Simulation summary

## hafnium oxide (Pca2<sub>1</sub>), Al on the Hf site adjacent to Ta on the Hf site (AlHf–TaHf), charge +1, spin 1/2, about C1 symmetry, nucleus: Hf with 7 O at 2.01 to 2.33 Å, 2.33 Å from the atom with the most spin
PBEsol on HSE06 geometries results
remark: the electron may be partly the host's own
spin density integrated over the atom's Voronoi cell: -0.005 electrons